{"compound": "InGa3N3As", "space_group": "P3m1", "system": "+2.4% uniaxial strain along [0001], other dimensions held", "method": "PBEsol", "mean distance to the nearest neighbour [Å]": 2.051, "shortest distance from As to its first shell of neighbours [Å]": 2.359, "longest distance from As to its first shell of neighbours [Å]": 2.568}
{"compound": "KCrAs2S7", "space_group": "C2", "method": "HSE06", "largest spin moment on one atom [μB]": 2.939}